DFT results

MgHfTaN3 (space group R3m) by r2SCAN → crystal density 10.73 g/cm³, ΔE vs. competing phases 134 meV/atom, cohesive energy 6.52 eV/atom, DOS(EF) 0.06 per eV per atom
MnThU3N8 (space group I4mm) by HSE06 → calculated band-gap energy 0.69 eV
CaGdTl2 (space group Amm2) by r2SCAN → crystal density 8.57 g/cm³, ΔE vs. competing phases 56 meV/atom, cohesive energy 3.02 eV/atom, DOS(EF) 0.50 per eV per atom
MoAlB MAB phase (space group Cmcm, orthorhombic) by r2SCAN → crystal density 6.41 g/cm³, ΔE vs. competing phases -44 meV/atom, cohesive energy 5.62 eV/atom, DOS(EF) 0.22 per eV per atom [observed: density = 6.373 g/cm³]
WRe4C3 (space group P-6m2, hexagonal), single copper impurity atom by r2SCAN → solution energy of Cu 2.71 eV, enthalpy of dissolution per Cu atom at saturation 2.71 eV, ΔV_rel(Cu) -0.9 Å3, solution enthalpy difference (at saturation minus from the element) 0.00 eV
Ta5Se11 (space group Cmcm, orthorhombic) by r2SCAN+rVV10 → atomic volume 23.0 A^3/atom
Mg4HgS5(310) (space group I-4, tetragonal) by r2SCAN → γ_surf 0.70 J m⁻²
NbTe2 (space group R-3c) by r2SCAN+D4 → crystal density 6.68 g/cm³, ΔE vs. competing phases 45 meV/atom, DOS(EF) 0.51 per eV per atom [observed: NbTe2 (C2/m): density = 7.6 g/cm³]
iron vanadate (space group P3_121, trigonal) by r2SCAN+U → crystal density 2.89 g/cm³ [observed: FeVO4 (P-1): density = 3.68 g/cm³]
TaWCoSn(001) (space group I4/mmm, tetragonal) by RPBE (remark: on (001), next to Sn) → activation barrier Ea for dissociating gaseous H2 on the surface, calculated with the RPBE functional 1.12 eV, RPBE transition-state energy for H2 dissociation 1.12 eV, RPBE energy of H2 fragments coadsorbed on neighboring sites 0.60 eV
Zr7N10 (space group C2/m, monoclinic) by r2SCAN → atomic volume 13.8 A^3/atom
ScOs5Al7 (space group I4mm, tetragonal) by r2SCAN → crystal density 10.65 g/cm³, ΔE vs. competing phases 28 meV/atom, cohesive energy 5.94 eV/atom, DOS(EF) 0.41 per eV per atom
ScTaSi2O8 (space group I-4m2, tetragonal), point defect H_i by r2SCAN, against HSE06's band edges → donor ionisation energy (EC − ED) 0.93 eV, depth of the deepest CTL from the closest band edge 0.93 eV, formation energy of H_i⁺ at the VBM relative to H2 gas -1.91 eV
Rh3SnBi2 (space group P6/mmm, hexagonal) by r2SCAN+rVV10 → atomic volume 20.6 A^3/atom
BaPbBiSbO6 (space group P21) by r2SCAN → atomic volume 15.9 A^3/atom
CdZnSi2As4 (space group I-4, tetragonal) by HSE06 → Nv*K* for holes (HSE06) 1.0, minimum effective mass of holes over all directions at the HSE06 level 0.35 mₑ, largest principal hole effective mass (HSE06) 0.50 mₑ, HSE06 minimum direct VB1–VB2 splitting near the VBM 0.03 eV, assured valence-band Fermi surface complexity factor Nv*K* from HSE06 1.0, assured m*_DOS,h (HSE06) 0.43 mₑ
NiCuGe (space group P6_3/mmc, hexagonal) by r2SCAN → enthalpy of formation -0.10 eV/atom
Mg3In28CrN32(11-20) (space group P3m1, trigonal), spin polarisation off by r2SCAN → γ_surf 1.61 J m⁻²
K5TlBi4S10 (space group R-3m, rhombohedral), point defect V_Bi^0 by r2SCAN+rVV10 → vacancy-induced change in total magnetic moment 1 μ_B
Pd2Cu8AgAu13(001) (space group Cmmm, orthorhombic), slab: large by RPBE → RPBE adsorption energy of O 2.37 eV, OOH adsorption energy using the revised PBE functional of Hammer, Hansen and Nørskov 4.36 eV, RPBE ΔΔE_ads (O − OOH) -1.99 eV
NiHf3S6 (space group R3, rhombohedral) by r2SCAN → atomic volume 20.0 A^3/atom
MgCd2ZnO4 (space group Imma, orthorhombic) by r2SCANh → total magnetic moment per atom 0.00 Bohr magnetons per atom
BaLuCuS3 (space group Cmcm, orthorhombic) by r2SCAN → enthalpy of formation -1.96 eV/atom
Zn4SeS3 (space group P3m1, trigonal) by r2SCAN+rVV10 → total magnetic moment per atom 0.00 Bohr magnetons per atom